## AgCuI₄Tl₂ [I4̄2m, #121]
r2SCAN, of the electrons alone results
birefringence: 0.071
refractive index: 2.536

## LiNa₂RhSn₄ [P4/mmm, #123]
r2SCAN+rVV10 results
net magnetic moment: 0.00 μB/atom